HfSiO₄ (hafnium(IV) silicate) [I4̄m2]; PBE; density ρ: 6.509 g/cc; mean NN distance: 1.843 Å; mean nearest-neighbour (NN) distance of silicon for a coordination number of 6: 1.849 Å; vs experiment: HfSiO4 (tetragonal, I41/amd): density 7 g/cm³ (298 K)